Computed values

| Compound | Symmetry | Case | Functional | Result | experimental value |
|---|---|---|---|---|---|
| WTa3C4 (tungsten tantalum carbide) | Amm2 | - | DFT-HSE06 | minimum optical phonon frequency ω_min at the Γ point (imaginary modes negative) 92.99 cm^-1 | - |
| Cs2NaNbSe4 (cesium sodium niobium selenide) | I-42m | - | DFT-r2SCAN | minimum optical phonon frequency ω_min at the Γ point (imaginary modes negative) 32.15 cm^-1; ε_∞ (isotropic average) 4.088; long-wavelength refractive index n_∞ averaged over polarisation directions 2.022; birefringence Δn (n_e − n_o) -0.012 | - |
| InAl5As6 (indium aluminum arsenide) | C222 | - | DFT-HSE06 | minimum optical phonon frequency ω_min at the Γ point (imaginary modes negative) 72.86 cm^-1 | - |
| ordered In0.5Ga0.5As0.5P0.5 | P-4m2 | -0.75% uniaxial deformation along [001] | HISS | minimum optical phonon frequency ω_min at the Γ point (imaginary modes negative) 58.86 cm^-1 | - |
| Ti3TaRu4 intermetallic | P4/mmm | - | PET-OMat-S (machine-learned potential) | minimum optical phonon frequency ω_min at the Γ point (imaginary modes negative) 72.37 cm^-1 | - |
| α-rhombohedral B | - | -1.2% biaxial strain parallel to (0001) | DFT-PBEsol | minimum optical phonon frequency ω_min at the Γ point (imaginary modes negative) 489.6 cm^-1; ε_∞ (isotropic average) 9.571; long-wavelength refractive index n_∞ averaged over polarisation directions 3.094 | unstrained B (beta-rhombohedral, R-3m): electronic permittivity 8.4 (polycrystal, short-wavelength side of the 21 um absorption band); unstrained B (phase not stated): refractive index 3.08 |
| NaGaO2 (sodium gallium oxide) | I-42d | - | DFT-r2SCAN | minimum optical phonon frequency ω_min at the Γ point (imaginary modes negative) 144.5 cm^-1; ε_∞ (isotropic average) 2.947; long-wavelength refractive index n_∞ averaged over polarisation directions 1.717; birefringence Δn (n_e − n_o) 0.020 | - |
| CsRb2As | Fm-3m | - | PBEsol+D3(BJ) | minimum optical phonon frequency ω_min at the Γ point (imaginary modes negative) 60.82 cm^-1 | - |
| La3RhAl3Ge2 | P-62m | - | DFT-PBEsol | minimum optical phonon frequency ω_min at the Γ point (imaginary modes negative) 87.09 cm^-1; phonon-limited basal-plane resistivity at 300 K 61.50 μΩ·cm; c-axis electron-phonon resistivity at 300 K 42.15 μΩ·cm; electron-phonon coupling constant λ 0.279; electronic mean free path at T = 300 K 6.306 nm | - |
| Cd3SnTe4 (cadmium tin telluride) | R-3m | - | DFT-PBEsol | minimum optical phonon frequency ω_min at the Γ point (imaginary modes negative) 39.53 cm^-1 | - |
| ordered Hg0.5Cd0.5Se0.75Te0.25 | Pm | -1.5% biaxial strain parallel to (100) | Stillinger-Weber (force field) | minimum optical phonon frequency ω_min at the Γ point (imaginary modes negative) 51.09 cm^-1 | - |
| ordered Mg0.5Zn0.5S0.5Se0.5 | Pmm2 | - | DFT-PBEsol | minimum optical phonon frequency ω_min at the Γ point (imaginary modes negative) 76.98 cm^-1; lattice thermal conductivity at 300 K, averaged over x, y and z 13.55 W/(m K); mean phonon thermal conductivity κ_ph at 300 K, excluding phonon-isotope scattering 14.26 W/(m K) | - |
| Ba2AgP | R3m | - | DFT-PBEsol | minimum optical phonon frequency ω_min at the Γ point (imaginary modes negative) 57.95 cm^-1 | - |
| Zr2Pt2SnSi | R3m | - | PET-OMat-S (machine-learned potential) | minimum optical phonon frequency ω_min at the Γ point (imaginary modes negative) 77.10 cm^-1 | - |
| Ti3TaC2 (titanium tantalum carbide) | R-3m | - | DFT-PBEsol | minimum optical phonon frequency ω_min at the Γ point (imaginary modes negative) 146.4 cm^-1; phonon-limited basal-plane resistivity at 300 K 32.06 μΩ·cm; c-axis electron-phonon resistivity at 300 K 36.25 μΩ·cm; electron-phonon coupling constant λ 0.478; electronic mean free path at T = 300 K 3.913 nm | - |
| HfTi2Au | P4/mmm | - | DFT-HSE06 | minimum optical phonon frequency ω_min at the Γ point (imaginary modes negative) 69.33 cm^-1 | - |
| InGa5As6 (indium gallium arsenide) | P31m | uniaxially strained by +3% along [11-20], zero transverse strain | DFT-r2SCAN | minimum optical phonon frequency ω_min at the Γ point (imaginary modes negative) 56.72 cm^-1 | - |
| Ga3AsS2 | Immm | - | DFT-PBEsol | minimum optical phonon frequency ω_min at the Γ point (imaginary modes negative) 47.24 cm^-1 | - |
| Ca1 Ge1 O5 Zr1 | C2/c | -0.8% biaxial strain parallel to (001) | DFT-PBEsol | minimum optical phonon frequency ω_min at the Γ point (imaginary modes negative) -48.45 cm^-1; ε_∞ (isotropic average) 3.955; long-wavelength refractive index n_∞ averaged over polarisation directions 1.989 | - |
| Al2 C1 Hf4 N1 | P-3m1 | - | PET-MAD-S 1.6 (machine-learned potential) | minimum optical phonon frequency ω_min at the Γ point (imaginary modes negative) 57.69 cm^-1 | - |
| chalcopyrite AgGaS2 | I-42d | - | BEEF-vdW | minimum optical phonon frequency ω_min at the Γ point (imaginary modes negative) 36.64 cm^-1 | - |
| BaMgIn2 intermetallic | Fm-3m | - | DFT (LDA) | minimum optical phonon frequency ω_min at the Γ point (imaginary modes negative) 71.41 cm^-1 | - |
| chalcopyrite AgInS2 | - | +3% [100]/[001] shear strain | B3LYP | minimum optical phonon frequency ω_min at the Γ point (imaginary modes negative) 41.89 cm^-1 | - |
| As2 Ge2 Nb1 Ti1 | P4mm | - | DFT-r2SCAN | minimum optical phonon frequency ω_min at the Γ point (imaginary modes negative) 104.1 cm^-1 | - |